Computed values

A Ga atom (bonded to 4 O; 2.25 Å from the defect) at an O vacancy (charge 0; the missing O was bonded to 1 In, 2 Ga and 1 Zn; nearest metals In at 1.6 Å, Zn at 2.0 Å, Ga at 2.3 Å, Ga at 2.5 Å and Ga at 2.8 Å) in InGaZnO$_4$ in the amorphous phase was studied in LAK on r2SCAN geometries (remark: such values missed their lab check; a learned potential made the glass), where its C_Q (e²qQ/h) of ⁷¹Ga equals 39.2 MHz.